Computed values

the gas-phase reaction SiH3(dmp) → SiH3 + dmp (dmp: 3-dimethylaminopropyl) was studied in a collision-limit estimate on CCSD(T)//PBE0-D3(BJ) (remark: not checked against measurements), where its log10 of the upper-bound first-order rate constant (s⁻¹) in the high-pressure limit at 200 °C equals -19.7, its log10 of the upper-bound first-order rate constant (s⁻¹) in the high-pressure limit at 300 °C equals -12.8 and its log10 of the upper-bound first-order rate constant (s⁻¹) in the high-pressure limit at 400 °C equals -7.9.
the gas-phase reaction Si2H6 → SiH3 + SiH3 was studied in a collision-limit estimate on PBE0-D3(BJ) (remark: not checked against measurements), where its log10 of the upper-bound first-order rate constant (s⁻¹) in the high-pressure limit at 200 °C equals -16.3, its log10 of the upper-bound first-order rate constant (s⁻¹) in the high-pressure limit at 300 °C equals -10.3 and its log10 of the upper-bound first-order rate constant (s⁻¹) in the high-pressure limit at 400 °C equals -6.2.
the gas-phase reaction GaEt3(NH2Me) → GaEt3 + MeNH2 was studied in a collision-limit estimate on PBE0-D3(BJ) (remark: not checked against measurements), where its log10 of the upper-bound first-order rate constant (s⁻¹) in the high-pressure limit at 200 °C equals 9.8, its log10 of the upper-bound first-order rate constant (s⁻¹) in the high-pressure limit at 300 °C equals 11.3 and its log10 of the upper-bound first-order rate constant (s⁻¹) in the high-pressure limit at 400 °C equals 12.3.
Within a collision-limit estimate on r²SCAN-D4//PBE0-D3(BJ), the gas-phase reaction SbMe2(iPr) → SbMe2 + iPr (remark: not checked against measurements) is found to have a log10 of the upper-bound first-order rate constant (s⁻¹) in the high-pressure limit at 200 °C of -1.9, a log10 of the upper-bound first-order rate constant (s⁻¹) in the high-pressure limit at 300 °C of 1.9 and a log10 of the upper-bound first-order rate constant (s⁻¹) in the high-pressure limit at 400 °C of 4.5.
the gas-phase reaction AlH2(NMe2) → AlH(NMe2) + H was studied in a collision-limit estimate on CCSD(T)//PBE0-D3(BJ) (remark: not checked against measurements), where its log10 of the upper-bound first-order rate constant (s⁻¹) in the high-pressure limit at 200 °C equals -22.8, its log10 of the upper-bound first-order rate constant (s⁻¹) in the high-pressure limit at 300 °C equals -15.8 and its log10 of the upper-bound first-order rate constant (s⁻¹) in the high-pressure limit at 400 °C equals -10.9.
the gas-phase reaction SbH2(NHtBu) → SbH2 + NHtBu was studied in a collision-limit estimate on PBE0-D3(BJ) (remark: not checked against measurements), where its log10 of the upper-bound first-order rate constant (s⁻¹) in the high-pressure limit at 200 °C equals -5.7, its log10 of the upper-bound first-order rate constant (s⁻¹) in the high-pressure limit at 300 °C equals -1.4 and its log10 of the upper-bound first-order rate constant (s⁻¹) in the high-pressure limit at 400 °C equals 1.6.
Within a collision-limit estimate on CCSD(T)//PBE0-D3(BJ), the gas-phase reaction Te(SiMe3)Cl → TeCl + SiMe3 (remark: not checked against measurements; spin-orbit coupling is treated only roughly) is found to have a log10 of the upper-bound first-order rate constant (s⁻¹) in the high-pressure limit at 200 °C of -12.7, a log10 of the upper-bound first-order rate constant (s⁻¹) in the high-pressure limit at 300 °C of -7.4 and a log10 of the upper-bound first-order rate constant (s⁻¹) in the high-pressure limit at 400 °C of -3.6.
the gas-phase reaction LaCp2(NHMe) → LaCp2 + NHMe was studied in a collision-limit estimate on ωB97M(2)//PBE0-D3(BJ) (remark: not checked against measurements), where its log10 of the upper-bound first-order rate constant (s⁻¹) in the high-pressure limit at 200 °C equals -22.1, its log10 of the upper-bound first-order rate constant (s⁻¹) in the high-pressure limit at 300 °C equals -15.1 and its log10 of the upper-bound first-order rate constant (s⁻¹) in the high-pressure limit at 400 °C equals -10.1.
Within a collision-limit estimate on ωB97M-V//PBE0-D3(BJ), the gas-phase reaction GaCl3(CO) → GaCl3 + CO (remark: not checked against measurements; at the collision or kT/h limit) is found to have a log10 of the upper-bound first-order rate constant (s⁻¹) in the high-pressure limit at 200 °C of 13.0.
the gas-phase reaction HfCl3(NEtMe) → HfCl2(NEtMe) + Cl was studied in a collision-limit estimate on PBE0-D3(BJ) (remark: not checked against measurements), where its log10 of the upper-bound first-order rate constant (s⁻¹) in the high-pressure limit at 200 °C equals -39.3, its log10 of the upper-bound first-order rate constant (s⁻¹) in the high-pressure limit at 300 °C equals -29.5 and its log10 of the upper-bound first-order rate constant (s⁻¹) in the high-pressure limit at 400 °C equals -22.6.
the gas-phase reaction Al(CH2tBu)Cl2 → AlCl2 + CH2tBu was studied in a collision-limit estimate on CCSD(T)//PBE0-D3(BJ) (remark: not checked against measurements), where its log10 of the upper-bound first-order rate constant (s⁻¹) in the high-pressure limit at 200 °C equals -17.2, its log10 of the upper-bound first-order rate constant (s⁻¹) in the high-pressure limit at 300 °C equals -10.7 and its log10 of the upper-bound first-order rate constant (s⁻¹) in the high-pressure limit at 400 °C equals -6.2.
Within a collision-limit estimate on ωB97M(2)//PBE0-D3(BJ), the gas-phase reaction SeH(iBu) → SeH + iBu (remark: not checked against measurements) is found to have a log10 of the upper-bound first-order rate constant (s⁻¹) in the high-pressure limit at 200 °C of -11.8, a log10 of the upper-bound first-order rate constant (s⁻¹) in the high-pressure limit at 300 °C of -6.6 and a log10 of the upper-bound first-order rate constant (s⁻¹) in the high-pressure limit at 400 °C of -2.9.
Within a collision-limit estimate on ωB97M-V//PBE0-D3(BJ), the gas-phase reaction Mo(NtBu)2(NEt2)2 → Mo(NtBu)2(NEt2) + NEt2 (remark: not checked against measurements) is found to have a log10 of the upper-bound first-order rate constant (s⁻¹) in the high-pressure limit at 200 °C of -12.4, a log10 of the upper-bound first-order rate constant (s⁻¹) in the high-pressure limit at 300 °C of -6.5 and a log10 of the upper-bound first-order rate constant (s⁻¹) in the high-pressure limit at 400 °C of -2.3.
Within a collision-limit estimate on r²SCAN-D4//PBE0-D3(BJ), the gas-phase reaction ZrH(NMe2)3 → ZrH(NMe2)2 + NMe2 (remark: not checked against measurements) is found to have a log10 of the upper-bound first-order rate constant (s⁻¹) in the high-pressure limit at 200 °C of -19.4, a log10 of the upper-bound first-order rate constant (s⁻¹) in the high-pressure limit at 300 °C of -12.6 and a log10 of the upper-bound first-order rate constant (s⁻¹) in the high-pressure limit at 400 °C of -7.8.
Within a collision-limit estimate on r²SCAN-D4//PBE0-D3(BJ), the gas-phase reaction Cu(guan) → Cu + guan (guan: N,N'-diisopropyl-2-dimethylamidoguanidinato) (remark: not checked against measurements) is found to have a log10 of the upper-bound first-order rate constant (s⁻¹) in the high-pressure limit at 200 °C of -11.0, a log10 of the upper-bound first-order rate constant (s⁻¹) in the high-pressure limit at 300 °C of -6.1 and a log10 of the upper-bound first-order rate constant (s⁻¹) in the high-pressure limit at 400 °C of -2.7.
Within a collision-limit estimate on CCSD(T)//PBE0-D3(BJ), the gas-phase reaction MgMeCl → MgCl + Me (remark: not checked against measurements) is found to have a log10 of the upper-bound first-order rate constant (s⁻¹) in the high-pressure limit at 200 °C of -12.1, a log10 of the upper-bound first-order rate constant (s⁻¹) in the high-pressure limit at 300 °C of -6.9 and a log10 of the upper-bound first-order rate constant (s⁻¹) in the high-pressure limit at 400 °C of -3.3.
the gas-phase reaction TaCl4(NSi2H6) → TaCl4 + NSi2H6 (NSi2H6: disilylamido) was studied in a collision-limit estimate on PBE0-D3(BJ) (remark: not checked against measurements), where its log10 of the upper-bound first-order rate constant (s⁻¹) in the high-pressure limit at 200 °C equals -19.6, its log10 of the upper-bound first-order rate constant (s⁻¹) in the high-pressure limit at 300 °C equals -12.7 and its log10 of the upper-bound first-order rate constant (s⁻¹) in the high-pressure limit at 400 °C equals -7.8.
Within a collision-limit estimate on PBE0-D3(BJ), the gas-phase reaction Ag(OH) → Ag + OH (remark: not checked against measurements) is found to have a log10 of the upper-bound first-order rate constant (s⁻¹) in the high-pressure limit at 200 °C of -8.7, a log10 of the upper-bound first-order rate constant (s⁻¹) in the high-pressure limit at 300 °C of -4.5 and a log10 of the upper-bound first-order rate constant (s⁻¹) in the high-pressure limit at 400 °C of -1.6.
the gas-phase reaction Ta(OH)5 → Ta(OH)4 + OH was studied in a collision-limit estimate on CCSD(T)//PBE0-D3(BJ) (remark: not checked against measurements), where its log10 of the upper-bound first-order rate constant (s⁻¹) in the high-pressure limit at 200 °C equals -34.1, its log10 of the upper-bound first-order rate constant (s⁻¹) in the high-pressure limit at 300 °C equals -24.9 and its log10 of the upper-bound first-order rate constant (s⁻¹) in the high-pressure limit at 400 °C equals -18.5.
Within a collision-limit estimate on r²SCAN-D4//PBE0-D3(BJ), the gas-phase reaction TaCl4(NHMe) → TaCl4 + NHMe (remark: not checked against measurements) is found to have a log10 of the upper-bound first-order rate constant (s⁻¹) in the high-pressure limit at 200 °C of -16.2, a log10 of the upper-bound first-order rate constant (s⁻¹) in the high-pressure limit at 300 °C of -10.1 and a log10 of the upper-bound first-order rate constant (s⁻¹) in the high-pressure limit at 400 °C of -5.8.
Within a collision-limit estimate on ωB97M-V//PBE0-D3(BJ), the gas-phase reaction GaPhCl2 → GaCl2 + Ph (remark: not checked against measurements) is found to have a log10 of the upper-bound first-order rate constant (s⁻¹) in the high-pressure limit at 200 °C of -20.0, a log10 of the upper-bound first-order rate constant (s⁻¹) in the high-pressure limit at 300 °C of -13.1 and a log10 of the upper-bound first-order rate constant (s⁻¹) in the high-pressure limit at 400 °C of -8.2.
the gas-phase reaction SnH2Et2 → SnHEt2 + H was studied in a collision-limit estimate on PBE0-D3(BJ) (remark: not checked against measurements), where its log10 of the upper-bound first-order rate constant (s⁻¹) in the high-pressure limit at 200 °C equals -16.7, its log10 of the upper-bound first-order rate constant (s⁻¹) in the high-pressure limit at 300 °C equals -10.8 and its log10 of the upper-bound first-order rate constant (s⁻¹) in the high-pressure limit at 400 °C equals -6.7.
the gas-phase reaction GeMe2(NH2)2 → GeMe(NH2)2 + Me was studied in a collision-limit estimate on ωB97M(2)//PBE0-D3(BJ) (remark: not checked against measurements), where its log10 of the upper-bound first-order rate constant (s⁻¹) in the high-pressure limit at 200 °C equals -17.8, its log10 of the upper-bound first-order rate constant (s⁻¹) in the high-pressure limit at 300 °C equals -11.4 and its log10 of the upper-bound first-order rate constant (s⁻¹) in the high-pressure limit at 400 °C equals -6.9.
the gas-phase reaction Zn(acac)2(NH2Me) → Zn(acac)2 + MeNH2 (acac: acetylacetonato) was studied in a collision-limit estimate on PBE0-D3(BJ) (remark: not checked against measurements), where its log10 of the upper-bound first-order rate constant (s⁻¹) in the high-pressure limit at 200 °C equals 12.5.
Within a collision-limit estimate on ωB97M-V//PBE0-D3(BJ), the gas-phase reaction Y(EtCp)3 → Y(EtCp)2 + EtCp (remark: not checked against measurements) is found to have a log10 of the upper-bound first-order rate constant (s⁻¹) in the high-pressure limit at 200 °C of -23.5, a log10 of the upper-bound first-order rate constant (s⁻¹) in the high-pressure limit at 300 °C of -15.7 and a log10 of the upper-bound first-order rate constant (s⁻¹) in the high-pressure limit at 400 °C of -10.2.
Within a collision-limit estimate on ωB97M-V//PBE0-D3(BJ), the gas-phase reaction LaH3 → LaH2 + H (remark: not checked against measurements) is found to have a log10 of the upper-bound first-order rate constant (s⁻¹) in the high-pressure limit at 200 °C of -16.6, a log10 of the upper-bound first-order rate constant (s⁻¹) in the high-pressure limit at 300 °C of -10.9 and a log10 of the upper-bound first-order rate constant (s⁻¹) in the high-pressure limit at 400 °C of -6.9.
the gas-phase reaction SnH2(CO) → SnH2 + CO was studied in a collision-limit estimate on CCSD(T)//PBE0-D3(BJ) (remark: not checked against measurements), where its log10 of the upper-bound first-order rate constant (s⁻¹) in the high-pressure limit at 200 °C equals 12.2 and its log10 of the upper-bound first-order rate constant (s⁻¹) in the high-pressure limit at 300 °C equals 12.8.
the gas-phase reaction GeMe3(NEt2) → GeMe3 + NEt2 was studied in a collision-limit estimate on ωB97M-V//PBE0-D3(BJ) (remark: not checked against measurements), where its log10 of the upper-bound first-order rate constant (s⁻¹) in the high-pressure limit at 200 °C equals -14.4, its log10 of the upper-bound first-order rate constant (s⁻¹) in the high-pressure limit at 300 °C equals -8.5 and its log10 of the upper-bound first-order rate constant (s⁻¹) in the high-pressure limit at 400 °C equals -4.3.
Within a collision-limit estimate on r²SCAN-D4//PBE0-D3(BJ), the gas-phase reaction Al(CF3)Cl2 → AlCl2 + CF3 (remark: not checked against measurements) is found to have a log10 of the upper-bound first-order rate constant (s⁻¹) in the high-pressure limit at 200 °C of -13.5, a log10 of the upper-bound first-order rate constant (s⁻¹) in the high-pressure limit at 300 °C of -7.9 and a log10 of the upper-bound first-order rate constant (s⁻¹) in the high-pressure limit at 400 °C of -4.0.
the gas-phase reaction MoH5 → MoH4 + H was studied in a collision-limit estimate on CCSD(T)//PBE0-D3(BJ) (remark: not checked against measurements), where its log10 of the upper-bound first-order rate constant (s⁻¹) in the high-pressure limit at 200 °C equals -8.4, its log10 of the upper-bound first-order rate constant (s⁻¹) in the high-pressure limit at 300 °C equals -4.2 and its log10 of the upper-bound first-order rate constant (s⁻¹) in the high-pressure limit at 400 °C equals -1.3.
Within a collision-limit estimate on r²SCAN-D4//PBE0-D3(BJ), the gas-phase reaction WCl5(OiPr) → WCl4(OiPr) + Cl (remark: not checked against measurements) is found to have a log10 of the upper-bound first-order rate constant (s⁻¹) in the high-pressure limit at 200 °C of -11.1, a log10 of the upper-bound first-order rate constant (s⁻¹) in the high-pressure limit at 300 °C of -6.2 and a log10 of the upper-bound first-order rate constant (s⁻¹) in the high-pressure limit at 400 °C of -2.8.
the gas-phase reaction Mn(triaz)2 → Mn(triaz) + triaz (triaz: 1,3-diisopropyltriazenido) was studied in a collision-limit estimate on ωB97M-V//PBE0-D3(BJ) (remark: not checked against measurements), where its log10 of the upper-bound first-order rate constant (s⁻¹) in the high-pressure limit at 200 °C equals -23.0, its log10 of the upper-bound first-order rate constant (s⁻¹) in the high-pressure limit at 300 °C equals -15.3 and its log10 of the upper-bound first-order rate constant (s⁻¹) in the high-pressure limit at 400 °C equals -9.9.